ωB97M-V/C-PCM//B3LYP-D4 predicts that Ge–N bond cleavage in GeF3-NHGe(OH)3 (a cluster model of an oxidized germanium nitride surface) by HF2⁻ in aqueous solution (3 additional explicit water molecules, 1 M etchant, associative mechanism) (remark: this method missed its lab check) has a Gibbs free energy of association of the separated reactants into the reactant complex at 25 °C of 14.7 kJ mol⁻¹, a relative Gibbs energy of TS1 (Ge-O formation, 25 °C, separated reactants taken as zero) of 12.0 kJ mol⁻¹, a G(first intermediate, adduct) − G(separated reactants) at 25 °C of -28.4 kJ mol⁻¹, a relative free energy at 25 °C of the adduct formed as the second intermediate, with the sum of the isolated reactants set to zero of -22.9 kJ mol⁻¹, a Gibbs free energy of TS3 (2 H transfers) relative to the separated reactants at 25 °C of -17.4 kJ mol⁻¹ and a G_rel of the 3rd intermediate (adduct, T = 25 °C, zero at isolated reactants) of -30.0 kJ mol⁻¹.
PBE0-D3(BJ)/SMD//B3LYP-D4 predicts that the aqueous cleavage of the Si-O bond of Si(OH)2F-OSi(OH)3 (a cluster model of SiO2) by water (helped by HF) (3 further explicit waters, etchant at 1 mol/L, associative path) (remark: this method missed its lab check) has a Gibbs free energy of association of the separated reactants into the reactant complex at 25 °C of 4.5 kJ mol⁻¹, a Gibbs free energy of the first transition state (Si-O bond formation and H transfer) relative to the separated reactants at 25 °C of 55.5 kJ mol⁻¹, a G(first intermediate, adduct) − G(separated reactants) at 25 °C of 43.1 kJ mol⁻¹, a Gibbs free energy of the second transition state (H transfer) relative to the separated reactants at 25 °C of 55.9 kJ mol⁻¹, a relative free energy at 25 °C of the adduct formed as the second intermediate, with the sum of the isolated reactants set to zero of 54.5 kJ mol⁻¹ and a G(TS3, Si-O breaking) − ΣG(isolated reactants) at 25 °C of 58.5 kJ mol⁻¹.
r2SCAN-D4/SMD//B3LYP-D4 gives aqueous Si-C hydrolysis of low-k OSG (cluster model Si(OH)3-CH3) (no extra explicit H2O, [etchant] = 1 M, direct route, no adduct) (remark: this method missed its lab check) a Gibbs free energy of association of the separated reactants into the reactant complex at 25 °C of 6.3 kJ mol⁻¹, a TS Gibbs energy relative to the separated reactants at 25 °C (Si-O formation, Si-C rupture, H transfer) of 192.4 kJ mol⁻¹ and a ΔGPC relative to isolated reactants (T = 25 °C) of -81.9 kJ mol⁻¹.
r2SCAN-D4/SMD//B3LYP-D4 gives the aqueous cleavage of the Si-O bond of Si(OH)3-OH by HF (4 further explicit waters, etchant at 1 mol/L, associative path) (remark: this method missed its lab check) a Gibbs free energy of association of the separated reactants into the reactant complex at 25 °C of 10.3 kJ mol⁻¹, a relative Gibbs energy of TS1 (Si-F formation, 25 °C, separated reactants taken as zero) of 51.2 kJ mol⁻¹, a G(first intermediate, adduct) − G(separated reactants) at 25 °C of 25.5 kJ mol⁻¹, a relative free energy at 25 °C of the adduct formed as the second intermediate, with the sum of the isolated reactants set to zero of 15.2 kJ mol⁻¹, a G(TS3, Si-O breaking) − ΣG(isolated reactants) at 25 °C of 25.2 kJ mol⁻¹ and a ΔGPC relative to isolated reactants (T = 25 °C) of -8.1 kJ mol⁻¹.